Computed values

bare TiN(100), trimethylindium adsorbed, 1.16 nm² cell by r²SCAN+rVV10 -> minimum In(molecule)–N(surface) distance 2.33 Å, net Bader charge of the adsorbed molecule -0.14 e